Simulation summary

CoFe6Ni5 in P4/mmm was studied in GGA-PBEsol, where its mean density of states in a window of roughly ±0.4 eV centred on EF equals 0.989 states/eV per atom, its spin polarization P close to the Fermi level equals -16.71 % and its highest spin magnetic moment among all atomic sites equals 2.598 μB.

Within r²SCAN, neutral antisite molybdenum on the tantalum sublattice (site 1 of 2) in MoS8Ta2Zr in Pmm2 (24-atom host supercell) is found to have a spin polarization P close to the Fermi level of 1.01 %, a M_tot per cell of 2.996 μB and a highest spin magnetic moment among all atomic sites of 1.169 μB.

A sulfur substitutional on oxygen in barium iron niobate in Fm-3m (on 1 of 24 sublattice sites) was studied in HSE (remark: not the ground state), where its calculated widest band gap in the vicinity of the Fermi level equals 2.323 eV, its calculated energy gap between occupied and unoccupied states equals 2.323 eV, its M_tot per cell equals 20 μB and its highest spin magnetic moment among all atomic sites equals 4.115 μB.

Within HSE, the (100) surface of TaNbWSi6 in Fmm2 (6.9 Å film) is found to have a calculated band gap of 0.00 eV.

Within SevenNet-l3i5 (machine-learned potential), a hafnium substitutional on zirconium in Cu2GaZr in P6_3/mmc (on 1 of 8 sublattice sites) is found to have a ΔE_sub of 0.17 eV.

Within r²SCAN, Ni3Ta4 in Cmmm is found to have a unit cell dimension a of 4.863 Å, a length of lattice vector b of 8.424 Å and a cell length c of 4.974 Å.

Within r2SCAN+D3(BJ)-ATM+SOC, a copper substitutional on germanium (4-fold site) in Ge3InIr4Sr2 in C222 (on 1 of 9 sublattice sites) is found to have a mean density of states in a window of roughly ±0.4 eV centred on EF of 0.392 states/eV per atom.

an Al2Rh(10-10) slab in P-62m (6.1 Å slab) was studied in HSE (remark: doubtful: it includes the strain energy of another functional's geometry), where its surface energy σ equals 1.85 J/m².